Simulation summary

ωB97X-D3(BJ) run on gaseous SeHBr⁻, doublet, anion of: bromohydridoselenium finished: interatomic distance d(Se-H) = 1.462 Å, interatomic distance d(Se-Br) = 2.915 Å, Br–Se–H interatomic angle = 84 degrees
ωB97X-D3(BJ) run on gaseous SeH(NHMe)⁺, doublet, cation of: hydrido(methylamido)selenium finished: central atom–ligand distance d(Se–H) = 1.471 Å, interatomic distance d(Se-N) = 1.762 Å, H–Se–N interatomic angle = 95 degrees
ωB97X-D3(BJ) run on gaseous SeH(SMe), name: hydrido(methanethiolato)selenium finished: central atom–ligand distance d(Se–H) = 1.469 Å, interatomic distance d(Se-S) = 2.172 Å, H–Se–S interatomic angle = 97 degrees
ωB97X-D3(BJ) run on gaseous SeH(SiH3), name: hydrido(silyl)selenium finished: central atom–ligand distance d(Se–H) = 1.463 Å, interatomic distance d(Se-Si) = 2.268 Å, H–Se–Si interatomic angle = 93 degrees